Simulation summary

crystal, system, theory, remark, result
RuO4 adsorbed on an α-cristobalite SiO2(101) slab carrying 4.9 Si-CH3 per nm², molecularly adsorbed at 0.61 per nm², r2SCAN+rVV10, "at best metastable, as a reacted form is lower in r2SCAN+rVV10", deformation energy of the surface 0.03 eV; deformation energy of the adsorbate 0.00 eV; interaction energy of the deformed adsorbate and surface -0.37 eV; nonlocal dispersion term of the adsorption energy -0.24 eV; zero-point energy change on adsorption 0.02 eV; highest harmonic wavenumber of the adsorbate 984 cm-1
atomic carbon on Rh(110), "1.6 carbon atoms per square nanometre, energetically most favourable site", RPBE on rescaled rev-vdW-DF2 geometries, the same calculation in rev-vdW-DF2 missed its lab check on pure metals, "adsorption energy (C taken from gaseous CH4 minus 2 H2, negative if exothermic) 1.45 eV"
LaCl3(10-10), "reaction LaH2* + Cl* + H2(g) → LaH3* + HCl(g) at a top La atom (originally bonded to 8 Cl), A = 1.96 nm² per surface cell", rev-vdW-DF2//r2SCAN+rVV10, not checked against measurements, reaction energy of the ligand's uptake 2.16 eV
gaseous TaClBr3, name: tribromochlorotantalum, ωB97M-V//ωB97X-D3(BJ), -, change in the cation's energy on relaxing from the neutral's geometry -0.35 eV; change in the anion's energy on relaxing from the neutral's geometry -0.28 eV
F-atom loss on electron ionization of gaseous InF(NH2) (products: In(NH2)⁺ + F + 2 e⁻), -, PBE0-D3(BJ)//ωB97X-D3(BJ), not checked against measurements, thermochemical threshold energy at 0 K 10.92 eV
pristine Ag(111), "ordered monolayer of the phosphonic acid C12H27O3P (R-PO(OH)2 → RPO3H* + ½ H2, R = dodecyl), coverage 3.97 molecules nm⁻², 2 per surface cell", r2SCAN+rVV10 on rev-vdW-DF2 geometries, this kind of calculation missed its lab check; such changes were mostly too negative, change in work function on coating -0.55 eV
the aqueous cleavage of the Ti-N bond of Ti(OH)3-NH2 (a cluster model of the oxidised surface of a nitride of Ti) by HCl, "3 further explicit waters, etchant at 1 mol/L, its parts already together, a path on which the metal first binds the new group", LC-ωPBE-D3(BJ)/SMD//B3LYP-D4, this method missed its lab check; includes the metal's uptake of water; the metal may hold too few waters, Gibbs energy of the product complex relative to the separated reactants (25 °C) -44.3 kJ/mol
•C≡Si3 defect near the interface of SiO2 on polar-face 4H-SiC in model 4, "0.8 Å into the 4H-SiC from interface 2, the C face, (000-1), of 4H-SiC against SiO2, total charge 0, reaction: C• + H2 → C-H + H", r2SCAN+rVV10, one path at one site in one model; the same calculation in HSE06 missed its lab check, energy of the initial state relative to the neutral dangling bond alone and H2 in the gas 0.07 eV; energy of the transition state relative to the neutral dangling bond alone and H2 in the gas 0.48 eV; energy of the final state relative to the neutral dangling bond alone and H2 in the gas 0.17 eV; reaction energy from separated reactants to separated products 0.25 eV
solid Ga2(C2H4S2)2(Me)2 (C2H4S2 has SMILES [S-]CC[S-]), "molecular crystal, space group P-1, 1 formula unit per primitive cell", rev-vdW-DF2, -, mean Ga-S bond length 2.357 Å; mean Ga-C bond length 1.958 Å; shortest intermolecular S-H contact 2.85 Å; shortest intermolecular C-H contact 2.96 Å; shortest intermolecular H-H contact 2.40 Å; shortest intermolecular Ga-S contact 4.23 Å
"one Co atom on free-standing pristine monolayer 1H-WSe2, at 6% biaxial tension", -, rev-vdW-DF2 on r2SCAN+rVV10 geometries, not checked against measurements; may not be converged; a trap on the path costs more to leave; assumes that the spin changes freely; this method shows no barrier at that structure, barrier to pass through the sheet from where it lands -0.20 eV
a-Si3N4 with 4.3 NH2/nm² and 4.3 NH/nm², "O atom (bonded to C, and to Si of the surface) of intact adsorbed butanal, areal coverage of 0.86 per square nanometer", r2SCAN+rVV10, "one small patch, and a learned potential made the glass; the surface is metastable, as it has a lower form; at best metastable, as a reacted form is lower", bond length O-C 1.39 Å; bond length O-Si (to the surface) 1.76 Å; height above the adsorbate-free surface's top heavy atom -0.2 Å
gaseous Sn(NMe2), name: (dimethylamido)tin, r2SCAN-D4//ωB97X-D3(BJ), not checked against measurements, vertical ionization energy 6.41 eV; adiabatic ionization energy 6.41 eV; vertical electron affinity 0.57 eV; adiabatic electron affinity 0.76 eV; anion vertical detachment energy 0.94 eV